With r²SCAN, we obtain for PbTi2O6 (No. 12) (at 300 K) a lattice thermal conductivity within one 100 nm grain (a) of 3.1 W/(m K), a lattice thermal conductivity within one 100 nm grain (b) of 5.7 W/(m K) and a lattice thermal conductivity within one 100 nm grain (c) of 3.4 W/(m K).
With r2SCAN+U+rVV10, we obtain for cesium vanadium trichloride (No. 194) (at 300 K) a lattice thermal conductivity within one 100 nm grain (a) of 0.68 W/(m K), a lattice thermal conductivity within one 100 nm grain (b) of 0.68 W/(m K) and a lattice thermal conductivity within one 100 nm grain (c) of 3.6 W/(m K).
With r2SCAN+U, we obtain for colquiriite-type LiCaCrF6 (at 300 K) a lattice thermal conductivity within one 100 nm grain (a) of 3.2 W/(m K), a lattice thermal conductivity within one 100 nm grain (b) of 3.2 W/(m K) and a lattice thermal conductivity within one 100 nm grain (c) of 3.4 W/(m K).
Calculations on LaBiO3 (No. 62) (at 600 K) with r²SCAN yield a lattice thermal conductivity within one 100 nm grain (a) of 1.6 W/(m K), a lattice thermal conductivity within one 100 nm grain (b) of 1.8 W/(m K) and a lattice thermal conductivity within one 100 nm grain (c) of 1.7 W/(m K).
With r2SCAN+rVV10, we obtain for Ga4SnSb2Te (I-42m) (at 600 K) a lattice thermal conductivity within one 100 nm grain (a) of 3.5 W/(m K), a lattice thermal conductivity within one 100 nm grain (b) of 3.5 W/(m K) and a lattice thermal conductivity within one 100 nm grain (c) of 3.0 W/(m K).
Calculations on PbHfS3 (No. 62) (at 300 K) with r2SCAN+rVV10 yield a lattice thermal conductivity within one 100 nm grain (a) of 0.54 W/(m K), a lattice thermal conductivity within one 100 nm grain (b) of 2.4 W/(m K) and a lattice thermal conductivity within one 100 nm grain (c) of 0.49 W/(m K).
Calculations on RbFe2F6 (Pnma) (at 300 K) with r2SCAN+U yield a lattice thermal conductivity within one 100 nm grain (a) of 0.98 W/(m K), a lattice thermal conductivity within one 100 nm grain (b) of 1.5 W/(m K) and a lattice thermal conductivity within one 100 nm grain (c) of 1.1 W/(m K).
With r²SCAN, we obtain for BaCuSi2O6 (I41/acd) (at 600 K) a lattice thermal conductivity within one 100 nm grain (a) of 1.8 W/(m K), a lattice thermal conductivity within one 100 nm grain (b) of 1.8 W/(m K) and a lattice thermal conductivity within one 100 nm grain (c) of 0.48 W/(m K).
With r2SCAN+rVV10, we obtain for indium monotelluride (No. 166) (at 600 K) a lattice thermal conductivity within one 100 nm grain (a) of 1.9 W/(m K), a lattice thermal conductivity within one 100 nm grain (b) of 1.9 W/(m K) and a lattice thermal conductivity within one 100 nm grain (c) of 0.37 W/(m K).
Calculations on W3MoSe4S4 (No. 187) (at 300 K) with r2SCAN+rVV10 yield a lattice thermal conductivity within one 100 nm grain (a) of 32 W/(m K), a lattice thermal conductivity within one 100 nm grain (b) of 32 W/(m K) and a lattice thermal conductivity within one 100 nm grain (c) of 0.36 W/(m K).
Calculations on CdSiAsP (Cc) (at 600 K) with r²SCAN yield a lattice thermal conductivity within one 100 nm grain (a) of 2.1 W/(m K), a lattice thermal conductivity within one 100 nm grain (b) of 1.8 W/(m K) and a lattice thermal conductivity within one 100 nm grain (c) of 2.1 W/(m K).
Calculations on Ag2CdSnTe3S (Cm) (at 300 K) with r2SCAN+rVV10 yield a lattice thermal conductivity within one 100 nm grain (a) of 0.60 W/(m K), a lattice thermal conductivity within one 100 nm grain (b) of 0.54 W/(m K) and a lattice thermal conductivity within one 100 nm grain (c) of 0.48 W/(m K).
With r²SCAN, we obtain for Li2CeP2 (No. 164) (at 600 K) a lattice thermal conductivity within one 100 nm grain (a) of 3.6 W/(m K), a lattice thermal conductivity within one 100 nm grain (b) of 3.6 W/(m K) and a lattice thermal conductivity within one 100 nm grain (c) of 1.6 W/(m K).
With r2SCAN+U, we obtain for Ba3CoNb2O9 (P-3m1) (at 600 K) a lattice thermal conductivity within one 100 nm grain (a) of 2.4 W/(m K), a lattice thermal conductivity within one 100 nm grain (b) of 2.4 W/(m K) and a lattice thermal conductivity within one 100 nm grain (c) of 2.0 W/(m K).
Calculations on GeAsTe (No. 52) (at 300 K) with r2SCAN+rVV10 yield a lattice thermal conductivity within one 100 nm grain (a) of 2.2 W/(m K), a lattice thermal conductivity within one 100 nm grain (b) of 1.9 W/(m K) and a lattice thermal conductivity within one 100 nm grain (c) of 0.36 W/(m K).
With r²SCAN, we obtain for Ti3Pt4Sb4 (No. 121) (at 300 K) a lattice thermal conductivity within one 100 nm grain (a) of 5.8 W/(m K), a lattice thermal conductivity within one 100 nm grain (b) of 5.8 W/(m K) and a lattice thermal conductivity within one 100 nm grain (c) of 5.0 W/(m K).
With r2SCAN+rVV10, we obtain for Cd5TeS4 (R3m) (at 300 K) a lattice thermal conductivity within one 100 nm grain (a) of 3.1 W/(m K), a lattice thermal conductivity within one 100 nm grain (b) of 3.1 W/(m K) and a lattice thermal conductivity within one 100 nm grain (c) of 1.2 W/(m K).
With r²SCAN, we obtain for lutetium oxide (No. 167) (at 600 K) a lattice thermal conductivity within one 100 nm grain (a) of 4.3 W/(m K), a lattice thermal conductivity within one 100 nm grain (b) of 4.3 W/(m K) and a lattice thermal conductivity within one 100 nm grain (c) of 3.9 W/(m K).
With r2SCAN+U, we obtain for TmCrTeO6 (No. 163) (at 600 K) a lattice thermal conductivity within one 100 nm grain (a) of 4.8 W/(m K), a lattice thermal conductivity within one 100 nm grain (b) of 4.8 W/(m K) and a lattice thermal conductivity within one 100 nm grain (c) of 3.9 W/(m K).
With r2SCAN+rVV10, we obtain for InGaAsP (No. 160) (at 600 K) a lattice thermal conductivity within one 100 nm grain (a) of 5.1 W/(m K), a lattice thermal conductivity within one 100 nm grain (b) of 5.1 W/(m K) and a lattice thermal conductivity within one 100 nm grain (c) of 3.7 W/(m K).
With r²SCAN, we obtain for Bi2Ga2Al2O9 (Pbam) (at 300 K) a lattice thermal conductivity within one 100 nm grain (a) of 3.0 W/(m K), a lattice thermal conductivity within one 100 nm grain (b) of 3.4 W/(m K) and a lattice thermal conductivity within one 100 nm grain (c) of 5.0 W/(m K).
Calculations on KAgP2O6 (No. 14) (at 300 K) with r²SCAN yield a lattice thermal conductivity within one 100 nm grain (a) of 0.59 W/(m K), a lattice thermal conductivity within one 100 nm grain (b) of 0.65 W/(m K) and a lattice thermal conductivity within one 100 nm grain (c) of 1.0 W/(m K).
Calculations on PtGeS3 (No. 12) (at 600 K) with r2SCAN+rVV10 yield a lattice thermal conductivity within one 100 nm grain (a) of 0.58 W/(m K), a lattice thermal conductivity within one 100 nm grain (b) of 17 W/(m K) and a lattice thermal conductivity within one 100 nm grain (c) of 0.72 W/(m K).
Calculations on Zn2SnSiAs4 (No. 82) (at 300 K) with r²SCAN yield a lattice thermal conductivity within one 100 nm grain (a) of 6.3 W/(m K), a lattice thermal conductivity within one 100 nm grain (b) of 6.3 W/(m K) and a lattice thermal conductivity within one 100 nm grain (c) of 5.2 W/(m K).
Calculations on PdInF6 (No. 2) (at 300 K) with r²SCAN yield a lattice thermal conductivity within one 100 nm grain (a) of 3.5 W/(m K), a lattice thermal conductivity within one 100 nm grain (b) of 4.4 W/(m K) and a lattice thermal conductivity within one 100 nm grain (c) of 5.2 W/(m K).
With r2SCAN+rVV10, we obtain for MgGa2Te2Se2 (No. 1) (at 600 K) a lattice thermal conductivity within one 100 nm grain (a) of 1.4 W/(m K), a lattice thermal conductivity within one 100 nm grain (b) of 1.4 W/(m K) and a lattice thermal conductivity within one 100 nm grain (c) of 2.0 W/(m K).
With r2SCAN+rVV10, we obtain for SrLa2Se4 (No. 122) (at 300 K) a lattice thermal conductivity within one 100 nm grain (a) of 1.4 W/(m K), a lattice thermal conductivity within one 100 nm grain (b) of 1.4 W/(m K) and a lattice thermal conductivity within one 100 nm grain (c) of 1.5 W/(m K).
With r²SCAN, we obtain for CaMg6ZnO8 (No. 123) (at 300 K) a lattice thermal conductivity within one 100 nm grain (a) of 6.6 W/(m K), a lattice thermal conductivity within one 100 nm grain (b) of 6.6 W/(m K) and a lattice thermal conductivity within one 100 nm grain (c) of 6.0 W/(m K).
With r2SCAN+U, we obtain for BaMoSbO6 (No. 149) (at 600 K) a lattice thermal conductivity within one 100 nm grain (a) of 2.1 W/(m K), a lattice thermal conductivity within one 100 nm grain (b) of 2.1 W/(m K) and a lattice thermal conductivity within one 100 nm grain (c) of 0.93 W/(m K).
Calculations on Na6WP4 (No. 186) (at 300 K) with r²SCAN yield a lattice thermal conductivity within one 100 nm grain (a) of 1.3 W/(m K), a lattice thermal conductivity within one 100 nm grain (b) of 1.3 W/(m K) and a lattice thermal conductivity within one 100 nm grain (c) of 1.7 W/(m K).
Calculations on Sr3AlAs3 (No. 64) (at 600 K) with r2SCAN+rVV10 yield a lattice thermal conductivity within one 100 nm grain (a) of 0.82 W/(m K), a lattice thermal conductivity within one 100 nm grain (b) of 0.73 W/(m K) and a lattice thermal conductivity within one 100 nm grain (c) of 0.89 W/(m K).
With r²SCAN, we obtain for Ca2WO5 (No. 5) (at 600 K) a lattice thermal conductivity within one 100 nm grain (a) of 2.4 W/(m K), a lattice thermal conductivity within one 100 nm grain (b) of 2.0 W/(m K) and a lattice thermal conductivity within one 100 nm grain (c) of 2.6 W/(m K).